F⁻ + RhF(OH)⁺ ion-pair channel of gas-phase RhF2(OH) under electron impact / B2GP-PLYP-D3(BJ)//ωB97X-D3(BJ) (remark: not checked against measurements) / thermochemical reaction threshold ΔE(0 K): 9.49 eV